A Zn atom (bonded to 4 O; 2.04 Å from the defect) at an O vacancy holding one H (charge -1; as H on metal; the missing O was bonded to 2 Ga and 2 Zn; nearest metals Zn at 2.0 Å, Ga at 2.0 Å, Zn at 2.0 Å, Ga at 2.4 Å and Zn at 3.3 Å) in glassy InGaZnO4 was studied in LAK on r2SCAN geometries (remark: such values missed their lab check; a learned potential made the glass; metals trap two of the electrons, and in HSE06 such forms are almost never as stable as charge +1), where its zinc-67 quadrupolar coupling C_Q equals 30.0 MHz.